DFT results

Ga5IrZr (P4/mmm, #123) was studied in PBEsol, where its lowest optical phonon at the zone centre (negative if imaginary) equals 86.00 cm⁻¹, its resistivity from phonons at 300 K (in the basal plane) equals 22.66 μΩ cm, its resistivity from phonons at 300 K (along c) equals 52.35 μΩ cm, its electron-phonon coupling constant λ equals 0.786 and its electrons' mean free path at 300 K equals 4.672 nm.
CaSb2ZrO6 (R3, #146) was studied in HSE06+BSE, where its binding energy of the lowest direct exciton equals 0.520 eV, its energy of the lowest bright exciton equals 4.108 eV and its refractive index at 589 nm with excitons equals 2.259.
Within mBJ, Ga2Sr3O6 (I4/mmm, #139) is found to have a mean electron mass of 0.50 m_e.
VP (P-6m2, #187) was studied in PBEsol, where its phonon-limited resistivity at 300 K equals 23.4 μΩ cm.